First-principles data

crystal	space group	case	theory	remark	work function Φ [eV]
Y2ScGaN4	C2/m	(010) facet, 4.9 Å slab	HISS+SOC	doubtful: the run may have ended in a false, metastable or unconverged electronic or spin state	3.85
Ge4SSe3	-	germanium-site antimony (Sb_Ge) (site 1 of 3) in a sheet, on 1 of 16 sublattice sites	DFT-HSE06	doubtful: the k-mesh, or the interpolation on it, may be too coarse	3.35
Mn2Ga2Sn	P-3m1	(0001) facet, 14.9 Å slab	DFT-PBEsol	-	4.57
Nb4BSi	P4/mcc	(101) facet, 3.8 Å slab	DFT-r2SCAN	-	3.74
LaPt2Zn2	I4/mmm	(100) surface, 6.0 Å film	DFT-PBEsol	doubtful	3.83
Cr2Pt6B	-	(111) film, about 14 Å thick (on the ordered crystal's own axes), with V for the outermost Cr	DFT-HSE06	-	5.57
Yb3AuIn3Ge2	P-62m	(10-10) surface, 12.6 Å film	DFT-PBEsol	-	3.27
MoNi2	Cmcm	(001) facet, 4.2 Å slab	MS1	-	4.79
BaMgZn2Ga2	P-3m1	(11-20) facet, 6.6 Å slab	DFT-r2SCAN	-	3.38
MoCoNi2Si5	I-4m2	(100) facet, 7.5 Å slab	HISS	-	4.54
Y3PdIn2Al3	P-62m	(10-10) facet, 6.2 Å slab	HISS	-	3.49
In2Te	Cmcm	(100) facet, 6.5 Å slab	HSE12s	-	4.28
Hf2CuGe2	C2/m	(100) surface, 8.9 Å film	DFT-HSE06	-	4.00
YTe2	P4/nmm	(100) facet, 11.0 Å slab	DFT-HSE06	-	5.63
BaPd2Ga	Pmmn	(010) facet, 13.9 Å slab	DFT-r2SCAN	-	3.39
W4Mo5	I4/mmm	(110) facet, 13.3 Å slab	vdW-DF-C09	-	4.42